Formula, Method, Remark, Energy of Nb in the substitutional position above its ground-state configuration there [eV], Energy of the Nb–vacancy pair on the Ir lattice sites above the Nb ground-state configuration there [eV]
Nb transport along the Σ11 (113)/[1-10] symmetric tilt grain boundary in face-centred cubic Ir, RPBE, the same calculation in r2SCAN missed its lab check, 0.00, 1.20